First-principles data

Task: estimate the a model fitted to full electron-phonon transport (PBEsol, on bands fitted to HSE06's) result for rhombohedral BiMg2GaO6 (bismuth magnesium gallium oxide) in No. 146 (carriers: electrons).
Answer: highest direction-averaged electron power factor (PF), modelled by a fit to full matrix elements 4.7 μW/(cm K²)